O dangling bond (back-bonded to two Hf atoms) with added H near the amorphous HfO2/monolayer WS2 interface, depth in a-HfO2 = 1.2 Å, relative to interface 2 by HSE06+D3(BJ) (remark: one site in one model; a lower structure may be missing; not checked against measurements) → binding energy (positive if bound) relative to interstitial H 5.6 Å into the amorphous HfO2 (Fermi level at mid-gap of monolayer WS2) 0.44 eV, binding energy (positive if bound) relative to interstitial H 5.6 Å into the amorphous HfO2 (Fermi level at the CBM of monolayer WS2) 0.44 eV